Simulation summary

- lone Rh adatom on TiN(111) with F filling all the sites that the next N layer would occupy, surface reactions not excluded: RPBE (remark: the same calculation in r2SCAN+rVV10 missed its lab check; it reacts with the surface, and a lower structure may well be missing; an idealized termination) binding energy against the free atom (positive if bound) 2.80 eV